[Boltzmann equation in r2SCAN] antiperovskite Ti3InC (space group Pm-3m), temperature: 300: mean width of the phonons, as a share of their frequency, at 300 K by the Boltzmann equation in r2SCAN = 0.50 %, share of the lattice thermal conductivity that is tunnelling between modes at 300 K by the Boltzmann equation in r2SCAN = 1.00 %
[Boltzmann equation in r2SCAN+rVV10] Rb3Hg4Bi2 (space group C2/m), temperature: 300: mean width of the phonons, as a share of their frequency, at 300 K by the Boltzmann equation in r2SCAN = 5.60 %
[Boltzmann equation in r2SCAN] Zr6NiBi2 (space group P-62m), temperature: 300: mean width of the phonons, as a share of their frequency, at 300 K by the Boltzmann equation in r2SCAN = 0.60 %, share of the lattice thermal conductivity that is tunnelling between modes at 300 K by the Boltzmann equation in r2SCAN = 2.00 %
[Boltzmann equation in r2SCAN] V5Si3N (space group P6_3/mcm), temperature: 300: mean width of the phonons, as a share of their frequency, at 300 K by the Boltzmann equation in r2SCAN = 0.75 %, share of the lattice thermal conductivity that is tunnelling between modes at 300 K by the Boltzmann equation in r2SCAN = 2.16 %